Simulation summary

Q: What does DFT (r2SCAN) give for a (331) slab of Co$_{7}$Si$_{16}$Sb (#225) (no spin)?
A: The surface formation energy is 1.32 J/m^2.